First-principles data

HSE06 predicts that a substitutional Mg impurity at the Ag site (site 2 of 4) in Ag4Al7 [P1, no. 1] (1-in-12 replacement) has a density of states within about 0.4 eV of the Fermi level of 0.263 states/eV per atom.
PBEsol gives Pt4CoNi3Ga4 [P-1, no. 2] a net magnetic moment of 0.13 μB/atom.